DFT results

Formula & Space group & Method & Volume [Å³ per atom] \\
\hline
orthorhombic ordered GaP$_{0.5}$As$_{0.5}$ & Pmn2$_{1}$, #31 & DFT (LDA) & 20.9 \\